Simulation summary

crystal	symmetry	functional	result
Ga1 N1 Sc2 Zr1	P4/mmm	r2SCAN	field gradient Vzz (N) -0.50 ×10²¹ V/m²; field gradient's asymmetry (N) 0.00; quadrupole coupling size (N) 0.249 MHz; highest NQR line (N) 0.187 MHz
As3 Ca1 Rh4	P4/mmm	r2SCAN	interband ε2 (3 eV) 11; interband ε2 (5 eV) 7.2